r2SCAN predicts that stannite Cu$_{2}$HgSnSe$_{4}$ has a (s$_{11}$ + s$_{12}$) at T = 0 K of 17.0 1/TPa, a S$_{13}$ at 0 K of -11.4 1/TPa and a S$_{33}$ at 0 K of 28.7 1/TPa.